Calculated properties

compound; symmetry; case; method; remark; result
H2O on OH-terminated 4H-SiC(0001), all top-layer Si dangling bonds capped by OH; -; coverage 1.02 per nm², intact; r2SCAN+rVV10; an idealized termination; "net Bader charge on the adsorbate 0.02 e; vacuum level shift on adsorption 0.23 eV"
intermediate in the aqueous cleavage of the Si-O bond of SiH(OSiH3)2-OSiH3 (a cluster model of hydrogen silsesquioxane) by F⁻; -; "3 further explicit waters, etchant at 1 mol/L, associative path; at this point: adduct"; B3LYP-D4/C-PCM; -; "Si-O distance (bond to the leaving group) 1.782 Å; Si-F distance (new bond) 1.782 Å; angle between the new bond and the bond to the leaving group 177 degrees"
beta-copper(II) selenide; -; r2SCAN structure, axes a < b < c; r2SCAN + Boltzmann transport with a constant relaxation time; "this method missed its lab check on Hall coefficients for a constant mean free path; a component's sign depends on the scattering that is assumed; so anisotropic that a polycrystal's value can lie far from the mean"; "ordinary weak-field Hall coefficient at 295 K (negative if electron-like) (field along a) -0.473 ×10⁻¹⁰ m³/C; ordinary weak-field Hall coefficient at 295 K (negative if electron-like) (field along b) 6.61 ×10⁻¹⁰ m³/C; ordinary weak-field Hall coefficient at 295 K (negative if electron-like) (field along c) 7.91 ×10⁻¹⁰ m³/C; ordinary weak-field Hall coefficient at 295 K (negative if electron-like) (averaged over directions) 4.68 ×10⁻¹⁰ m³/C"
Au; Fm-3m; free-standing 0.95 nm thick (111) film, 4 atomic layers, 300 K, current along [10-1]; r²SCAN; not checked against measurements; "ballistic conductance per width 11.7 G₀/nm; ballistic conductance per cross-sectional area 0.954 ×10¹⁵ S/m²; ratio to the bulk's ballistic conductance per area 1.06; ratio to the bulk's conductivity (at the same constant relaxation time) 1.03"
clean Pt(111); -; "Hf atom (in Cl3Hf; bonded to 3 Cl, and to 3 Pt of the surface) of the adsorbed product of the step HfCl4 → HfCl3* + Cl*, coverage 0.94 per nm²"; r2SCAN ΔSCF on r2SCAN+rVV10 geometries; "not checked against measurements; the program warned about the relaxation's electronic state; the product may have lower forms; less sure for a transition metal in a compound"; "core-level Hf 4f7/2 binding-energy shift (relative to Hf bonded to 4 Cl in gaseous HfCl4, after adding the adsorbate-free surface's work function) -2.86 eV; initial-state part of the Hf 4f7/2 shift (relative to Hf bonded to 4 Cl in gaseous HfCl4, after adding the adsorbate-free surface's work function) -0.28 eV; final-state (screening) part of the Hf 4f7/2 shift (relative to Hf bonded to 4 Cl in gaseous HfCl4, after adding the adsorbate-free surface's work function) -2.58 eV"
gaseous InH(NMe2)2; -; name: bis(dimethylamido)hydridoindium; r2SCAN-D4//ωB97X-D3(BJ); not checked against measurements; "vertical ionization energy 6.91 eV; adiabatic ionization energy 6.86 eV; adiabatic electron affinity 0.76 eV; anion vertical detachment energy 1.60 eV"
SiC (polytype 4H, P63mc) with 7.6×10²⁰ cm⁻³ of Sn impurities at 1.56% occupancy of the Si sublattice; -; periodic array of neutral dopants, site beside 4 C (hexagonal), at the undoped r2SCAN lattice, site symmetry 3m, no spin-orbit coupling; r²SCAN; "not checked against measurements; another form is close in energy, and other methods may prefer it"; "shift of the valence band edge on doping (aligned at the host's cores) 0.009 eV; spectral weight kept by the valence band edge 96 %; share of the valence band edge on Sn 1.5 %; shift of the conduction band edge on doping (aligned at the host's cores) 0.006 eV; spectral weight kept by the conduction band edge 96 %; share of the conduction band edge on Sn 1.4 %"
gaseous Si(vinyl)Cl2; -; name: dichloro(vinyl)silicon; binary-encounter-Bethe (BEB) theory on Hartree-Fock orbitals with an ωB97M-V threshold; not checked against measurements; "total electron-impact ionization cross section at 10 eV 0.259 Å²; total electron-impact ionization cross section at 12 eV 0.607 Å²; total electron-impact ionization cross section at 15 eV 1.99 Å²; total electron-impact ionization cross section at 20 eV 5.16 Å²; total electron-impact ionization cross section at 30 eV 9.58 Å²; total electron-impact ionization cross section at 50 eV 13.1 Å²"
beta-gallium oxide; -; O_i-O_i pair, charge +2, on the O site with 3 Ga at 1.84 to 1.94 Å, atom: O with 2 O at 1.42 to 1.44 Å and 1 Ga at 2.15 Å, part of the defect; r²SCAN; -; Bader charge of O (ground state) -0.17 e
clean Ir(111); -; "surface Ir atom (bonded to 9 Ir, and to C of the adsorbate; 0.1 Å above the adsorbate-free surface's top heavy atom) beside the adsorbed product of the step InMe3 → InMe2* + Me*, coverage 0.98 per nm²"; r2SCAN ΔSCF on r2SCAN+rVV10 geometries; "its lab check passed, but had no case like this; the product may have lower forms"; "core-level Ir 4f7/2 binding energy (from the Fermi level, calibrated to one measured line) 60.49 eV; core-level Ir 4f7/2 binding-energy shift (relative to the substrate's own line) -0.32 eV; initial-state part of the Ir 4f7/2 shift (relative to the substrate's own line) -0.42 eV; final-state (screening) part of the Ir 4f7/2 shift (relative to the substrate's own line) 0.10 eV"
gas-phase reaction HfCl4 + Si(OH)(OSiH3)3 → Hf(OH)Cl3 + SiCl(OSiH3)3; -; "second reactant: a molecular model of a lone silanol; surface modeled: silica"; PW6B95-D3(BJ)//ωB97X-D3(BJ); not checked against measurements; reaction enthalpy at 298 K 25.1 kJ/mol
the gas-phase dissociative ionization e⁻ + SOBr2 → SBr2 + O⁺ + 2 e⁻; -; -; r2SCAN-D4//ωB97X-D3(BJ); not checked against measurements; thermochemical threshold energy at 0 K 18.24 eV
reactant complex of the gas-phase ligand exchange MoH2Cp2 + Al(C2H5)3 → MoH(C2H5)Cp2 + AlH(C2H5)2; -; singlet; r2SCAN-D4//ωB97X-D3(BJ); not checked against measurements; enthalpy at 298 K relative to the separated reactants -75.6 kJ/mol
rutile-type TiO2; -; (110) film at +3% biaxial strain, space group Ima2, the ideal rutile cell's axes a ≤ b, single domain at 0 K and fixed strain; r2SCAN+rVV10 with PBEsol's Born charges and ε∞; "this method missed its lab check; the cell is polar, so this may be a frozen ferroelectric's response; undoped rutile TiO2 comes out much too soft"; "permittivity between fields of ±1 MV/cm (normal to the film) 101; polarization induced by 1 MV/cm (normal to the film) 8.82 μC/cm²; energy density stored at 1 MV/cm (normal to the film) 4.35 J/cm³"
gas-phase reaction InH3(py) → InH3 + pyridine; -; py: pyridine; ωB97M-V//PBE0-D3(BJ); this method missed its lab check; "bond dissociation enthalpy at 298 K 80.2 kJ/mol; Gibbs energy of reaction at 298 K and 1 bar 38 kJ/mol; Gibbs energy of reaction at 500 K and 1 bar 8 kJ/mol; Gibbs energy of reaction at 700 K and 1 bar -21 kJ/mol"
amorphous InGaZnO4; -; "O atom (bonded to 1 Ga and 2 Zn; 3.22 Å from the defect) at interstitial H (charge +1; as a hydroxyl; nearest metals Zn at 2.4 Å, Ga at 2.5 Å, In at 2.8 Å, In at 2.9 Å and Zn at 2.9 Å)"; LAK on r2SCAN geometries; "such values missed their lab check; a learned potential made the glass; includes a lasting rearrangement of the glass"; quadrupole coupling C_Q of ¹⁷O 5.99 MHz
a-HfO2 with an areal fluorine density of 6.7×10¹⁴ cm⁻²; -; ligand transfer F* + SiBr4 → Br* + SiFBr3, which hands Br to a top Hf atom (originally bonded to 5 F and 1 O), 1.19 nm² cell; HSE06-D3(BJ)//r2SCAN+rVV10; "not checked against measurements; one patch of a glass that a learned potential made; the surface is metastable, as it has a lower form"; "adsorption energy before reaction (negative if bound) -0.96 eV; reaction energy (from the separated reactants to the separated products) -0.30 eV; reaction energy (from the separated reactants to the adsorbed products, before desorption) -1.12 eV; desorption energy of the gaseous product 0.82 eV"
gaseous CH3N(CH3)CHCHN(CH3)CH3; -; 10 Pa in 100 Pa of N2; unimolecular rate theory on ωB97M(2)//PBE0-D3(BJ); "the same calculation in ωB97M-V missed its lab check on main-group rates; faster routes may be missing"; "log10 of an upper bound on the total one-step unimolecular decomposition rate in s⁻¹ (100 °C) -15.1; log10 of an upper bound on the total one-step unimolecular decomposition rate in s⁻¹ (200 °C) -7.7; log10 of an upper bound on the total one-step unimolecular decomposition rate in s⁻¹ (300 °C) -2.9; log10 of an upper bound on the total one-step unimolecular decomposition rate in s⁻¹ (400 °C) 0.5; temperature at which an upper bound on the total one-step unimolecular decomposition rate reaches 0.01 s⁻¹ 325 °C"
the gas-phase dissociative ionization e⁻ + SiHEt3 → SiHEt2⁺ + C2H5 + 2 e⁻; -; -; CCSD(T)//ωB97X-D3(BJ); not checked against measurements; thermochemical threshold energy at 0 K 10.26 eV
gallium arsenide (GaAs); F-43m; As PKA, bonded to 4 Ga, 144-atom cell at 0 K, kicked along [0.17 -1 0.01], 48° from pointing at a bonded neighbour, on a line that passes 1.6 Å from the Ga atom 4.4 Å ahead, one trajectory after a recoil of 15.7 eV; r2SCAN molecular dynamics; -; "potential energy over the perfect crystal's (at 6.57 fs) 0.95 eV; potential energy over the perfect crystal's (at 8.39 fs) 1.49 eV; potential energy over the perfect crystal's (at 12.16 fs) 2.78 eV; potential energy over the perfect crystal's (at 18.21 fs) 4.61 eV; potential energy over the perfect crystal's (at 27.2 fs) 5.67 eV; potential energy over the perfect crystal's (at 39.64 fs) 6.72 eV"
amorphous 1:4:1 indium-gallium-zinc oxide; -; O atom (neighbours Ga at 1.89 Å (which has 4 O), Ga at 1.93 Å (4 O), Ga at 1.93 Å (4 O)), defect-free, quenched sample 1; HSE06 ΔSCF on r2SCAN geometries; "not checked against measurements; a learned potential made the glass"; core-level O 1s binding-energy shift (relative to its element's mean in the defect-free film) 1.00 eV
wurtzite zinc oxide; P6_3mc; Ga_Zn-V_Zn pair, charge 0, spin 1/2, about C1 symmetry, nucleus: Zn with 4 O at 1.94 to 2.00 Å, 2.0 Å from the atom with the most spin; r2SCAN on HSE06 geometries; -; "quadrupole coupling eQVzz/h of ⁶⁷Zn 12.9 MHz; net spin on the atom (in its Voronoi cell) 0.011 electrons"
wurtzite cadmium sulfide; P6_3mc; Mg_Cd defect; DD-RSH-CAM; -; "distance from the Mg atom to its nearest neighbour, S (charge +2) 2.34 Å; displacement of the Mg atom from the lattice site (charge +2) 0.44 Å; distance from the Mg atom to its nearest neighbour, S (charge 0) 2.44 Å; displacement of the Mg atom from the lattice site (charge 0) 0.01 Å"
OH-covered a-SiO2 with 4.1 OH nm⁻²; -; "reaction O-H* + O-HfBr3* → (O)2HfBr2* + HBr (later ligand exchange; following O-H* + HfBr4 → O-HfBr3* + HBr; the grafted Hf is bonded to one O and one OH of the surface), 1.45 nm² cell"; HSE06-D3(BJ)//r2SCAN+rVV10; "r2SCAN+rVV10 missed its lab check on barriers; one patch of a glass that a learned potential made"; "activation barrier 0.67 eV; reverse barrier (from the adsorbed products) 0.24 eV; overall barrier (largest rise from any state to a later one, desorption included) 0.88 eV"
amorphous 1:1:2 indium-gallium-zinc oxide; -; hydroxyl's O at an O vacancy holding two H (charge +2); r²SCAN; "such values missed their lab check; a learned potential made the glass; some sites include a lasting rearrangement of the glass"; "size of the quadrupole coupling C_Q of ¹⁷O (mean over 5 sites) 5.21 MHz; size of the quadrupole coupling C_Q of ¹⁷O (lowest of 5 sites) 3.98 MHz; size of the quadrupole coupling C_Q of ¹⁷O (highest of 5 sites) 6.31 MHz; scatter (1σ) of the size of the quadrupole coupling C_Q of ¹⁷O (over 5 sites) 0.87 MHz"
TiAl3; I4/mmm; Sn migration by the vacancy mechanism, on Al's site, paired with a vacancy of Al, rich limits set by the pure elements or spontaneous vacancies, ignoring other compounds; PBEsol on r2SCAN geometries; "the same calculation in r2SCAN missed its lab check; an upper bound; diffusion in real samples may be far faster"; "activation energy of diffusion with equilibrium vacancies (Ti-rich) 2.57 eV; activation energy of diffusion with equilibrium vacancies (Al-rich) 3.11 eV"
amorphous 1:2:1 indium-gallium-zinc oxide; -; "In atom (neighbours O at 2.12, 2.15, 2.21, 2.22, 2.27 and 2.27 Å; nearest metal Ga at 2.99 Å; 4.83 Å from the defect) at an O vacancy (charge +1; the missing O was bonded to 2 Ga and 1 Zn; nearest metals Ga at 1.6 Å, Zn at 2.6 Å, Ga at 2.7 Å, Ga at 2.9 Å and Ga at 3.1 Å)"; LAK on r2SCAN geometries; "not checked against measurements; a learned potential made the glass; the isotropic part lacks core polarization; this form is never the stable one in HSE06"; "isotropic ¹¹⁵In hyperfine coupling 62.3 MHz; principal ¹¹⁵In hyperfine value (smallest in size) 60.0 MHz; principal ¹¹⁵In hyperfine value (middle in size) 60.3 MHz; principal ¹¹⁵In hyperfine value (largest in size) 66.5 MHz"
corundum (alumina); -; Ca_Al defect, net spin 3 μB at charge +2 and 2 μB at charge +1; HISS; "the spin is unsure; this method missed its lab check"; "transition level above valence band (+2/+1) 0.69 eV; transition level below conduction band (+2/+1) 8.76 eV"
Ni3 cluster adsorbed on clean AlN(10-10); -; lowest form found, unreacted with the surface; rev-vdW-DF2; "the same calculation in r2SCAN+rVV10 missed its lab check; a cluster changed between flat and heaped in this method; the heaped form may be barely stable, or a saddle"; "binding energy per atom against isolated adatoms (positive if bound) 0.81 eV; energy to detach one atom as an isolated adatom 1.14 eV; energy per atom relative to the bulk metal 1.21 eV"
amorphous Si3N4 with 4.3×10¹⁴ cm⁻² NH2 and 4.3×10¹⁴ cm⁻² NH; -; "reaction N-H* + Ru(EtCp)(dmpd) → N-Ru(dmpd)* + EtCpH (Ru(EtCp)(dmpd) = (2,4-dimethylpentadienyl)(ethylcyclopentadienyl)ruthenium) at a full inhibitor layer of acetylacetone (enol) (bound by Hacac + NH2* → C5H7O2* + NH3; 3.4 per nm²), 1.16 nm² cell, gas at 10 Pa"; transition-state theory on r2SCAN+rVV10; "not checked against measurements; from a constrained structure, not a true saddle; its edge-sharing tetrahedra may be unusually reactive; one patch of a glass that a learned potential made; the slab has a lower form; with estimated vibrations"; "log10 of the prefactor of the reaction from the adsorbed state in s⁻¹ (250 °C) 12.4; log10 of the rate constant of the reaction from the adsorbed state in s⁻¹ (250 °C) -77.8"
bare W(110); -; "MoCl5 adsorbed on a full inhibitor layer of methanethiol (bound by MeSH → CH3S* + ½ H2; 8.1 per nm²), 1.48 nm² cell, gas at 10 Pa"; transition-state theory on r2SCAN+rVV10; "not checked against measurements; each molecule is taken to wait as the bound ion; the adsorbed precursor is ionized, so this holds only at about one per cell; with estimated vibrations"; log10 of the equilibrium fractional coverage by the intact molecule, ignoring reactions (400 °C) 0.0
Mo3Te4; R-3; r2SCAN structure; r2SCAN + Boltzmann transport with a constant mean free path; not checked against measurements; "transverse orbital magnetoresistance Δρ/ρ (averaged over three axes, with field times mean free path at 100 T nm) 5.8 %; transverse orbital magnetoresistance Δρ/ρ (averaged over three axes, with field times mean free path at 1000 T nm) 130 %; longitudinal orbital magnetoresistance Δρ/ρ (averaged over three axes, with field times mean free path at 100 T nm) 3.1 %; longitudinal orbital magnetoresistance Δρ/ρ (averaged over three axes, with field times mean free path at 1000 T nm) 48 %"